Calculated properties

Crystal & Theory & Remark & Reaction energy (each species adsorbed separately) [eV] \\
\hline
MoO(CH$_{2}$CHCH$_{2}$)(a) → MoO(a) + CH$_{2}$CHCH$_{2}$(a) on the molybdenum (321) surface & r2SCAN+rVV10//rev-vdW-DF2 & this method puts whole depositions too far uphill & -0.38 \\